* ZrTa4Mn5 [P4/mmm]: r2SCAN 4d-projected local density of states at the Fermi level per eV per zirconium atom 0.18, 5d-projected local density of states at the Fermi level per eV per tantalum atom 0.11, 3d-projected local density of states at the Fermi level per eV per manganese atom 0.44